Calculated properties

Calculations on acetic acid adsorbed on amorphous SiO2 with 4.1 OH per nm² (1.45 nm² cell, gas at 10 Pa) with transition-state theory on HSE06-D3(BJ)//r2SCAN+rVV10 (remark: not checked against measurements; one patch of a glass that a learned potential made; the slab has a lower form) yield a log10 of the fractional coverage of physisorbed or chemisorbed intact molecules in equilibrium with the gas at 250 °C, not counting reactions of -3.5.